DFT results

compound	case	method	remark	result
amorphous HfO2 on an amorphous SiO2 substrate	interstitial H (charge +1; 5.8 Å into the amorphous HfO2 from the interface; nearest its centre are H at 0.0 Å, O at 1.0 Å and O at 1.7 Å) in a stack	PBEsol on HSE06 geometries	atoms' shifts narrowly missed their lab check; one small model of the interface	initial-state ΔBE(O 1s) due to the defect (single atom, lower ΔBE of 2 site types 3.4 Å from defect center) -0.03 eV; defect-induced ΔE_B(O 1s) (initial state, one atom 3.4 Å from the defect center, higher of 2 distinct values there) 0.16 eV; initial-state Hf 4f binding energy shift due to the defect, for a single atom 3.5 Å from the defect centre 0.13 eV; initial-state O 1s binding energy shift due to the defect, for a single atom 3.5 Å from the defect centre 0.13 eV
HfO2/SiO2 (IL)/Si(001)	O vacancy (charge +2; 1.1 Å into the amorphous HfO2 from the SiO2/HfO2 interface nearest the channel's upper face; nearest its centre are O at 2.0 Å, O at 2.2 Å and Hf at 2.3 Å) in a stack	PBEsol on HSE06 geometries	atoms' shifts narrowly missed their lab check; one small model of the interface; includes a wider rearrangement of the stack	initial-state O 1s binding energy shift due to the defect, for a single atom 3.4 Å from the defect centre 0.20 eV; initial-state O 1s binding energy shift due to the defect, for a single atom 3.5 Å from the defect centre 0.21 eV; initial-state Si 2p binding energy shift due to the defect, for a single atom 3.6 Å from the defect centre 0.16 eV; initial-state O 1s binding energy shift due to the defect, for a single atom 3.6 Å from the defect centre 0.15 eV